Calculated properties

compound	space group	case	method	remark	result
Sn interstitial in a-SiBCN with 8% H	-	q = 0 e, averaged over the simulation cells	r2SCAN	not checked against measurements; the glass is a bond-switching model; the guest binds to a flaw of the glass in some cells; the glass settles at the lowest site, which raises the barrier; a lower path may be missing	migration barrier over 10 Å from the lowest-energy site 1.86 eV
dissociation of Ti(cyclo[CCHCHCHCH])* into Ti* and cyclo[CCHCHCHCH]* on the N/Ti-terminated TiN(100) surface	-	-	rev-vdW-DF2	this method puts whole depositions too far uphill	surface reaction energy ΔE, each adsorbate in its own cell 2.36 eV
shorted MIM capacitor with a wurtzite Al0.67Sc0.33N(0001) dielectric and W(110) electrodes	-	8 cation planes thick, ordered alloy with zigzag chains of the rarer cation, bcc W strained to fit the film, abrupt single-domain model, with 1/3 N removed for each outermost cation at its top interface, at the bottom electrode	LDA on r2SCAN+rVV10 geometries	the same calculation in r2SCAN+rVV10 missed its lab check; includes any change in the interface's bonding	ΔφBn on switching P from pointing toward the electrode to pointing away from it -0.44 eV
Th diffusion along the Σ11 (113)[1-10] symmetric tilt grain boundary in fcc Ir	-	-	RPBE	the same calculation in r2SCAN missed its lab check	segregation energy from the Ir lattice interior, most stable bulk site as reference (negative = stable segregation) -2.58 eV
Si28B6P4O75 model of BPSG with three B and two P for every 14 Si	-	reaction P=O + HCl → P(Cl)-OH of one molecule with one P=O bond, site picked for a low transition state and a low product: 1.45 Å double bond, attacked P coordinated by 4 O, double-bond O coordinated by 1 P	r2SCAN+rVV10	this method missed its lab check on reaction energies; the glass is a bond-switching model	change in Gibbs free energy on reaction at 1 bar per gaseous species and 25 °C 0.84 eV; change in Gibbs free energy on reaction at 1 bar per gaseous species and 400 °C 1.42 eV; change in Gibbs free energy on reaction at 1 bar per gaseous species and 900 °C 2.16 eV
splitting of adsorbed N2 into 2 adsorbed nitrogen atoms on the rhodium (211) surface carrying 9.4 NH species per square nanometer	-	surface cell area 1.07 nm²	rev-vdW-DF2	the barrier may be too high, as the path starts above the reactants' lowest state; the layer rearranges into a higher form than its reference, and a lower one may exist	stretched N–N distance of the dissociating bond in the transition state 1.96 Å; imaginary frequency of the transition state (magnitude, rigid slab) 258 1/cm; total net Bader charge of the adsorbed species in the TS geometry -1.10 e; ΔZPE‡ (forward) -0.04 eV
Sc-doped monoclinic ZrO2 (P21/c) with Sc on 12.5% of cation sites and charge-compensating vacancies on 3.12% of O sites	-	+2% biaxial strain relative to the polar phase's (111) plane, lowest-energy orientation for this phase, one Zr28Sc4O62 SQS cell	r2SCAN+rVV10	-	mass per unit volume 5.688 g/cm^3; effective phonon frequency of the polar modes 338 1/cm
first transition state in the aqueous cleavage of the Si-O bond of SiF3-OTi(OH)3 (a cluster model of a silicate of Ti) by water (helped by H3PO4)	-	3 further explicit waters, etchant at 1 mol/L, associative path; at this point: Si-O forms	ωB97M-V/SMD//B3LYP-D4	-	WBI of the Si–O bond to the leaving group 0.83; charge of the central Si in Knizia's intrinsic atomic orbital scheme 2.03 e; q_IAO(leaving O) -0.95 e; Wiberg bond order of the Si–O bond being formed 0.24
TiN/o-Hf0.5Zr0.5O2/TiN stack in short circuit ((001)-oriented Pca2_1 film, N-terminated (111) electrodes)	-	8 cation planes thick, ordered alloy, rock-salt TiN strained to fit the film, abrupt single-domain model, polarization counted from cubic fluorite, with 1/2 H added for each outermost cation at its top interface, polarized toward the top interface, planes counted from the interface that the polarization points away from	r2SCAN+rVV10	not checked against measurements; an electrode reconstructed	mean Bader charge per cation in cation plane 1 2.62 e; mean Bader charge per cation in cation plane 2 2.67 e; mean Bader charge per cation in cation plane 3 2.67 e; mean Bader charge per cation in cation plane 4 2.67 e; mean Bader charge per cation in cation plane 5 2.67 e; mean Bader charge per cation in cation plane 6 2.67 e
uncovered (110) surface of GeO2 with the rutile structure	-	ordered monolayer of the carboxylic acid C13H26O2 (R-COOH → RCOO* + H*, R = dodecyl, H* on a surface anion)	BEEF-vdW on rev-vdW-DF2 geometries	not checked against measurements; sensitive to the slab's thickness; a small difference, which magnifies errors; at one density or more, protons moved, so the layer isn't quite the equation's product	grafting energy per additional molecule between grafting densities of 3.74 and 4.20 nm⁻² (negative = favourable) 1.8 eV
surface reaction TiCl4* + SiH3* ⟶ TiCl3* + SiH3Cl* on the Si/Ti-terminated Ti5Si3(0001) slab	-	-	optB88-vdW//rev-vdW-DF2	the same calculation in rev-vdW-DF2 missed its lab check; the program warned about an electronic state; a much lower path may exist; only an estimate, as no saddle converged; further bonds break past the saddle	activation barrier from reactants adsorbed at infinite separation 3.00 eV
a shorted capacitor of polar (Pca21) Hf0.5Zr0.5O2 (001) between O-ended IrO2(100) electrodes	-	8 cation planes thick, ordered alloy, rutile IrO2 strained to fit the film, abrupt single-domain model, polarization counted from cubic fluorite, with 1/2 O added for each outermost cation at its top interface, polarized toward the top interface	r2SCAN+rVV10	not checked against measurements; an electrode reconstructed	polarisation perpendicular to the film for its central atomic structure at E = 0, relative to Fm-3m fluorite 61.0 μC/cm2; dielectric displacement at the film centre 62.9 μC/cm2; relative change in out-of-plane lattice spacing from bulk to film center at the same in-plane lattice -0.6 %
interstitial H atom near the interface of Al0.5Ga0.5N strained in-plane to GaN(0001)	-	2.6 Å into the Al0.5Ga0.5N from interface 2, the N face, (000-1), of GaN against Al0.5Ga0.5N, bonded to 1 Ga + 1 N at charge +1, bonded to 1 Al + 2 Ga at charge -1	HSE06	one site in one model; this method missed its lab check	one third of the trace of the 1H hyperfine tensor A, atom with the most spin, charge state 0 1199.5 MHz
rhombohedral BaTiO3	-	Ir dopant on a Ti site (IrTi)	DD-RSH-CAM	-	nearest-neighbour distance dNN of Ir (neighbour: O), charge +1 1.85 Å; magnitude of the Ir displacement from its lattice site for defect charge +1 0.19 Å; nearest-neighbour distance dNN of Ir (neighbour: O), charge 0 1.96 Å; magnitude of the Ir displacement from its lattice site for defect charge 0 0.18 Å; nearest-neighbour distance dNN of Ir (neighbour: O), charge -1 2.08 Å; magnitude of the Ir displacement from its lattice site for defect charge -1 0.17 Å
α-cristobalite SiO2(101) with 4.9 single silanols per nm²	-	band of the Si-O stretch of OH bonded to La and Si (mixed with the motion of the slab's own bonds; the higher in wavenumber of 2 such; one mode per cell) at the reacting site after the step La-O-H* + HfCl4 → La-O-HfCl3* + HCl (earlier: LaCp3 binds at O-H and loses Cp as CpH, then H2O replaces the grafted group's Cp with OH, releasing CpH (twice)), 1.6 nm² cell	rev-vdW-DF2	such values missed their lab check in r2SCAN+rVV10; the product may have lower forms	wave number (harmonic) 920 1/cm
CH2CH2OH adsorbed on Mo(110) precovered with 5.3 I per nm²	-	1.12 nm² cell	optB88-vdW//rev-vdW-DF2	the same calculation in rev-vdW-DF2 missed its lab check on clean surfaces	energy of formation from CH4(g), H2O(g) and H2(g) 1.62 eV; shift in adsorption energy vs. the clean surface (positive if weaker) 0.73 eV
ordered Ga0.125Al0.875N	No. 8	vanadium dopant on an Al site, ordered alloy, Wyckoff position 4b, coordinated by 4 N at an average distance of 1.89 Å	r2SCAN	-	nearest-neighbour distance dNN of V (neighbour: N), charge +2 1.82 Å; magnitude of the V displacement from its lattice site for defect charge +2 0.02 Å; nearest-neighbour distance dNN of V (neighbour: N), charge +1 1.90 Å; magnitude of the V displacement from its lattice site for defect charge +1 0.04 Å; nearest-neighbour distance dNN of V (neighbour: N), charge 0 1.97 Å; magnitude of the V displacement from its lattice site for defect charge 0 0.05 Å
ZrSiO4	No. 141	N interstitial (N_{i})	DD-RSH-CAM	a lower state may be missing; this method missed its lab check	acceptor ionization energy (-1/0) 4.13 eV; acceptor level (-1/0) below Ec 3.87 eV
amorphous ternary oxide containing indium and gallium in a mole ratio of 1 to 2	-	O atom (bonded to 2 In and 1 Ga; 2.65 Å from the defect) at interstitial H (charge +1; as a hydroxyl; nearest metals Ga at 2.3 Å, Ga at 2.4 Å, In at 2.8 Å, Ga at 3.0 Å and Ga at 3.0 Å)	HSE06 on r2SCAN geometries	such values missed their lab check; a learned potential made the glass; the sign means little, as η is near 1	¹⁷O quadrupolar coupling constant C_Q 5.15 MHz
the reaction Ni(CH2CHCH2)(Cp)* → Ni(CH2CHCH2)* + (Cp)* on Al/Ni-terminated NiAl(110) precovered with 4.3 C2H5 per nm²	-	0.94 nm² cell	r2SCAN+rVV10//rev-vdW-DF2	the same calculation in rev-vdW-DF2 missed its lab check on clean surfaces' barriers; the layer rearranges into a higher form than its reference, and a lower one may exist; a lower path, on which other bonds change too, may exist; a lower path may have been missed; only an estimate, as no saddle converged	activation barrier relative to the adsorbed reactant 2.21 eV; TS energy vs. gas-phase reactant 1.55 eV
adsorbed BCl3 on clean InAs(110)	-	non-dissociative adsorption, θ = 0.64 nm⁻²	r2SCAN+rVV10	-	total Bader charge summed over the adsorbate atoms, net of nuclear charge -0.52 e; ΔE_vac on adsorption 0.40 eV
unmodified TiC (100) surface	-	ordered monolayer of the thiol C4H10S (R-SH → RS* + ½ H2, R = butyl)	optB88-vdW on rev-vdW-DF2 geometries	this kind of calculation missed its lab check	packing density with the lowest energy per molecule among 3.57, 4.29 and 5.36 3.57 molecules/nm²
amorphous In-Zn oxide (In:Zn = 1:3)	-	H atom (of a hydroxyl; nearest O at 0.968 and 2.50 Å; its O has Zn at 2.00 Å (which has 4 O), Zn at 2.01 Å (4 O), Zn at 2.07 Å (5 O)) at an O vacancy holding two H (charge +2; as one H on metal and a hydroxyl; the missing O was bonded to 3 In and 1 Zn; nearest metals Zn at 1.7 Å, In at 2.0 Å, In at 2.6 Å, In at 3.0 Å and In at 3.6 Å)	HSE06 on r2SCAN geometries	such values missed their lab check, which had only other elements; a learned potential made the glass	²H C_Q 0.297 MHz; EFG asymmetry parameter η 0.01
otherwise clean AlAs(001)-c(4×4)β	-	reaction C2H5* → H* + C2H4(g) (β-hydride elimination; the group's β H atom goes to the As atom that bore the alkyl) at the two atoms of one dimer (As-C2H5 and bare As), the dimer is the middle one of its block, 1.28 nm² cell	r2SCAN+rVV10	other bonds change too; the surface rearranged as it relaxed	TS distance between the H and As atoms that become bonded 1.75 Å; TS bond length of the C–H bond that is cleaved 1.45 Å; transition-state interatomic distance of the As–C bond broken in the reaction, smaller of two values 3.19 Å; transition-state interatomic distance of the As–C bond broken in the reaction, larger of two values 3.89 Å; lower limit of the transition-state imaginary frequency 1156 1/cm
RuSi	No. 221	[111] tensile test at a constant confining pressure of 4 GPa, other stresses relaxed, stress and strain measured from the hydrostatically compressed state	RPBE	past the first instability in r2SCAN	tensile stress (true) at 25% extension 20.4 GPa; tensile stress (true) at 27.5% extension 20.5 GPa; tensile stress (true) at 30% extension 20.5 GPa; tensile stress (true) at 32.5% extension 20.4 GPa; tensile stress (true) at 35% extension 20.3 GPa; tensile stress (true) at 37.5% extension 20.3 GPa
interfacial N-vacancy–O complex in the coherently strained Al0.25Ga0.75N/GaN(0001) heterostructure	-	1.0 Å into the Al0.25Ga0.75N from interface 1, the Ga face, (0001), of GaN against Al0.25Ga0.75N	HSE06	one site in one model; not checked against measurements	energy released on binding a free O atom, with the defect in charge state +1 both before and after 7.85 eV; binding energy with respect to free atomic oxygen (positive if favorable) for a Fermi level at the GaN valence band edge 6.91 eV; O binding energy relative to the gas-phase atom (positive when bound, EF midway between the VBM and CBM of GaN) 7.85 eV; energy cost of removing the bound O as a free atom with EF at the conduction band edge of GaN 7.77 eV
bare Cu(111)	-	C atom (bonded to 3 H and C; one of 3 alike) of intact adsorbed AsH2(tBu), coverage 1.14 per nm²	PBEsol ΔSCF on r2SCAN+rVV10 geometries	not checked against measurements; the hole is probably overscreened in this small cell	core-level C 1s binding-energy shift (relative to C bonded to 3 H and C in gaseous AsH2(tBu), after adding the adsorbate-free surface's work function) -0.77 eV
amorphous ZrO2 film on amorphous Al2O3	-	O atom (bonded to 3 Zr at 2.05 to 2.11 Å; 3.4 Å from the defect's centre; 4.9 Å into the amorphous ZrO2 from the interface) at interstitial H (charge +1; 4.1 Å into the amorphous ZrO2 from the interface) in a stack	HSE06	one small model of the interface	ground-state intrinsic atomic orbital (IAO) charge on the oxygen atom -0.77 e
Pd_4 cluster on the clean RuO2(110) surface	-	lowest-energy 3D or upright configuration	PBEsol	the slab's magnetism may be an artefact	shortest Pd-Pd internuclear distance in the cluster 2.50 Å; shortest distance to a surface O atom 2.01 Å; Bader net charge on the supported cluster (positive = electron-deficient) 0.73 e; net spin magnetization of the cluster by Hirshfeld partitioning 0.0 μB; E_adh (vs. isolated cluster at its as-adsorbed geometry, positive if bound) 5.58 eV
Zn/Hf co-substituted AlN in the layered hexagonal phase, kept flat, with cation-site fractions of 16.7% and 16.7%, respectively	-	film constrained in plane to the (0001) net of the wurtzite phase, equibiaxial strain +3%, alloy modeled by one Al32Zn8Hf8N48 SQS	PBEsol	not checked against measurements	unit-cell edge length a 3.315 Å; c-axis lattice constant 4.441 Å
one Ta atom on free-standing intact monolayer h-BN under 6% biaxial tension	-	adsorption geometry, 72-atom sheet under periodic boundary conditions	HSE06+rVV10 on r2SCAN+rVV10 geometries	-	HOMO level, with the atom-side vacuum level as zero -4.45 eV; lowest unoccupied eigenvalue aligned to the electrostatic vacuum potential on the atom's side -2.53 eV
clean GaAs(110) slab	-	surface Ga atom (bonded to 3 As, and to O of the adsorbate; 0.5 Å below the adsorbate-free surface's top heavy atom; one of 2 alike) beside intact adsorbed Si(OEt)4, at a coverage of 0.74/nm²	HSE06 ΔSCF on r2SCAN+rVV10 geometries	its lab check passed, but had no case like this; its calibration, in a metal, may not carry over	binding energy Eb of the gallium 2p3/2 level with respect to the vacuum level of the surface without adsorbates (calibrated to one measured line) 1122.12 eV